Computed values

[DFT-r2SCAN] Ni₃Ge (P6₃/mmc): volume per atom = 11 A^3/atom